{"compound": "Pb3CdSSe3", "space_group": "Imm2", "system": "uniaxial strain ∥ [100]: +1%", "method": "r2SCAN+rVV10", "V/N [A^3/atom]": 27.0}
{"compound": "La3Cu", "space_group": "Pnma", "system": "(001) in-plane biaxial strain of +1.5%", "method": "r2SCAN meta-GGA", "V/N [A^3/atom]": 32.0}
{"compound": "La4Rh2Cu3Au", "space_group": "Cm", "system": "-1% biaxial strain in the (001) plane", "method": "PET-MAD-S 1.6 (machine-learned potential)", "V/N [A^3/atom]": 22.3}
{"compound": "Pd2ZrPb3", "space_group": "Fmm2", "method": "optPBE-vdW", "V/N [A^3/atom]": 23.2}
{"compound": "Ga5B2N5P2", "space_group": "R3m", "method": "rev-vdW-DF2", "V/N [A^3/atom]": 11.4}
{"compound": "Sc2CuGeO5", "space_group": "P3m1", "method": "r2SCAN+rVV10", "V/N [A^3/atom]": 11.9}
{"compound": "Hg3BeSTe3", "space_group": "R3m", "method": "DFT (PBEsol)", "V/N [A^3/atom]": 29.0}
{"compound": "Hg3Zn2S5", "space_group": "R3m", "method": "HSE06 hybrid DFT", "V/N [A^3/atom]": 23.5}